First-principles data

Calculations on an In atom (bonded to 4 O; 3.69 Å from the defect) at an O vacancy holding one H (charge +1; as H on metal; the missing O was bonded to 1 In and 2 Zn; nearest metals Zn at 1.5 Å, Zn at 1.6 Å, In at 2.5 Å, Ga at 2.9 Å and Zn at 3.4 Å) in a-InGaZnO<sub>4</sub> (low density, 5.53 g/cc) with r2SCAN (remark: such values missed their lab check, which had only other elements; a learned potential made the glass) yield a ¹¹⁵In C_Q of -206 MHz and an asymmetry η<sub>Q</sub> of the quadrupole coupling tensor of 0.80.
With LAK on r²SCAN geometries, we obtain for an In atom (bonded to 5 O; 2.52 Å from the defect) at interstitial H (charge -1; as a hydroxyl; nearest metals In at 2.5 Å, Zn at 2.6 Å, Ga at 2.6 Å, In at 2.6 Å and In at 3.0 Å) in amorphous In-Ga-Zn-O (In:Ga:Zn = 2:1:1) (remark: such values missed their lab check, which had only other elements; a learned potential made the glass; it may ionize in a larger cell; metals trap two of the electrons, and in HSE06 such forms are almost never as stable as charge +1; includes a lasting rearrangement of the glass; the sign means little, as η is near 1) a ¹¹⁵In C_Q of 119 MHz.
Calculations on an In atom (bonded to 5 O; 3.73 Å from the defect) at an O vacancy (charge 0; the missing O was bonded to 2 Ga and 1 Zn; nearest metals Ga at 1.5 Å, Ga at 1.6 Å, Zn at 2.1 Å, Zn at 3.4 Å and Ga at 3.5 Å) in amorphous In-Ga-Zn-O (In:Ga:Zn = 1:2:1) with LAK on r²SCAN geometries (remark: such values missed their lab check, which had only other elements; a learned potential made the glass) yield a ¹¹⁵In C_Q of 230 MHz.
With HSE06 on r²SCAN geometries, we obtain for an In atom (bonded to 5 O; 3.68 Å from the defect) at interstitial H (charge -1; as H on metal; nearest metals In at 1.8 Å, In at 2.0 Å, Ga at 3.2 Å, In at 3.3 Å and Zn at 3.5 Å) in amorphous In-Ga-Zn-O (In:Ga:Zn = 10:1:1) (remark: such values missed their lab check, which had only other elements; a learned potential made the glass; usually not the lowest form at this charge) a ¹¹⁵In C_Q of -174 MHz.